- WRe (space group P4/nmm), (113) surface: GGA-PBEsol work function 4.54 eV
- antifluorite Rh2P: GGA-PBEsol phonon-limited resistivity at 300 K along the best direction, with spin-orbit coupling 3.97 μΩ cm, ratio of the highest to the lowest resistivity by direction, with spin-orbit coupling 1.00, phonon-limited resistivity at 77 K by Ziman's formula, with spin-orbit coupling 0.51 μΩ cm, rise of the phonon-limited resistivity with temperature at 300 K, with spin-orbit coupling 0.383 % per K, Drude lifetime of the electrons at 300 K, with spin-orbit coupling 27.0 fs, plasma energy in PBEsol, with spin-orbit coupling 6.76 eV